Crystal; Symmetry; Case; Theory; Remark; Result; experiment
NbCo4Al; No. 216; uniaxially strained by -1.5% along [001]; r²SCAN; without LO-TO splitting; maximum zone-center phonon frequency (no LO-TO splitting) 403 1/cm; -
Ga3AlAsSb3; No. 156; uniaxially strained by -1% along [11-20]; PET-OMAD-S (machine-learned potential); without LO-TO splitting; maximum zone-center phonon frequency (no LO-TO splitting) 323 1/cm; -
GeSiC2; P-4m2; +2.4% biaxial strain in the (001) plane, other dimensions held; GFN1-xTB (tight binding); -; "elastic strain energy 17.12 meV per atom; mean biaxial stress (tension positive) 9.242 GPa"; -
Zn2CdAl2Se6; No. 1; -; LDA; doubtful: it includes the strain energy of another functional's geometry; enthalpy of formation -0.69 eV atom⁻¹; -
CuAl4; No. 139; -; GGA-PBEsol; -; "lattice parameter along the a axis 2.822 Å; lattice constant c 18.77 Å; ρ_calc 3.810 g cm⁻³; average distance from each atom to its closest neighbor 2.683 Å"; -
CuIn; No. 12; -; HSE; -; "electronic density of states near the Fermi level (within about 0.2 eV) 0.217 states/eV per atom; average band velocity magnitude at EF 11.92 10⁵ m/s"; -
CaAg4P2; Cmmm; +1.6% biaxial strain in the (001) plane; LDA; -; electronic density of states near the Fermi level (within about 0.2 eV) 0.273 states/eV per atom; -
K2PbI4; No. 12; -; MACE-MPA-0 (machine-learned potential); -; K0 12 GPa; -
SrHg2Mg2; No. 139; -; HSE; without LO-TO splitting; maximum zone-center phonon frequency (no LO-TO splitting) 231 1/cm; -
C2GeSi7; No. 44; -; rev-vdW-DF2; -; electronic density of states near the Fermi level (within about 0.2 eV) 0.049 states/eV per atom; -
CsAcSeTe; R3m; -2.4% uniaxial strain along [0001]; PET-OMat-S (machine-learned potential); -; lowest zone-center optical phonon frequency (negative if imaginary) 47.42 1/cm; -
Ta3Mo4; No. 160; -; MS2; -; enthalpy of formation -0.14 eV atom⁻¹; -
Ti4Ru; I4/m; -; GGA-PBEsol; -; calculated band gap Eg 0.00 eV; -
CuHg2InTe4; No. 121; -; r²SCAN; -; "ρ_calc 6.890 g cm⁻³; average distance from each atom to its closest neighbor 2.682 Å; lattice parameter along the a axis 6.381 Å; lattice constant c 12.90 Å; mean bond length between the Cu site and its 4 nearest neighbours 2.587 Å"; -
Au3VSe4; No. 215; +1.5% equibiaxial strain in (110); HSE; without LO-TO splitting; maximum zone-center phonon frequency (no LO-TO splitting) 301 1/cm; -
RbP3; I4/mcm; -; GGA-PBEsol; without LO-TO splitting; maximum zone-center phonon frequency (no LO-TO splitting) 783 1/cm; -
MoNi3; No. 59; -; GGA-PBEsol; -; "lattice parameter along the a axis 4.179 Å; unit-cell edge length b 4.968 Å; lattice constant c 4.405 Å; ρ_calc 9.880 g cm⁻³; average distance from each atom to its closest neighbor 2.477 Å"; a = 5.06 Å (oP8, on the paper's own axes)
BiNO2F6; Cmmm; at 1.5 GPa; SevenNet-l3i5+D3(BJ) (machine-learned potential); -; lowest zone-center optical phonon frequency (negative if imaginary) -46.78 1/cm; -
GaAl5; No. 187; -; r²SCAN; -; "lattice parameter along the a axis 2.841 Å; lattice constant c 13.94 Å; ρ_calc 3.489 g cm⁻³; average distance from each atom to its closest neighbor 2.836 Å"; -
Ba2TaNbO6; No. 225; -; TPSS; doubtful: it includes the strain energy of another functional's geometry; ΔE_mix vs. Pm-3m BaNbO3 and Pm-3m BaTaO3 -11.44 meV per atom; -
Ru3NiSi2; P-4m2; -; PET-OMat-S (machine-learned potential); -; "G_VRH 40.88 GPa; isotropic Young's modulus in the Voigt–Reuss–Hill (VRH) scheme 114.9 GPa; elastic tensor component C11 251.9 GPa; elastic tensor component C12 198.7 GPa; elastic tensor component C13 155.1 GPa; elastic tensor component C33 308.1 GPa"; -
wurtzite AlP; P63mc; at 2 GPa; PBEsol+D3(BJ); -; volume per atom 19.6 Å³ per atom; -
MgPtPdSn; No. 47; -; r²SCAN; -; volume per atom 16.8 Å³ per atom; -
TiAl3-type Pd3In; -; uniaxially strained by +0.75% along [110]; GGA-PBEsol; -; volume per atom 15.7 Å³ per atom; -
Rb2InBiI6; No. 146; external pressure of 4 GPa; GGA-PBEsol; without LO-TO splitting; maximum zone-center phonon frequency (no LO-TO splitting) 138 1/cm; -
wurtzite aluminum nitride; No. 186; -2.4% (11-20) biaxial strain, out-of-plane dimension fixed; LDA; -; "elastic strain energy 18.73 meV per atom; mean biaxial stress (tension positive) -12.82 GPa"; -
InGa3AsBi3; No. 38; -0.5% equibiaxial strain in (001); r²SCAN; -; lowest zone-center optical phonon frequency (negative if imaginary) 30.44 1/cm; -
Hg4SeS2Te; No. 6; -; Stillinger-Weber (force field); -; K0 56 GPa; -
ScY2AlN4; R-3m; -; OFR2; -; enthalpy of formation -1.74 eV atom⁻¹; -
BaLa2ZnS5; No. 140; -; PET-MAD-S 1.6 (machine-learned potential); -; enthalpy of formation -2.22 eV atom⁻¹; -
titanium(IV) nitride; No. 62; -; r²SCAN; -; "lattice parameter along the a axis 9.335 Å; unit-cell edge length b 2.999 Å; lattice constant c 9.971 Å; ρ_calc 4.750 g cm⁻³; average distance from each atom to its closest neighbor 1.977 Å"; -
Pd2Pt2Ge; No. 6; -; r²SCAN; -; "electronic density of states near the Fermi level (within about 0.4 eV) 0.527 states/eV per atom; highest Gamma-point phonon wavenumber of the calculated cell 258.5 1/cm; ΔE_mix vs. Cmmm Pd4Ge and Cmmm Pt4Ge -16.59 meV per atom"; -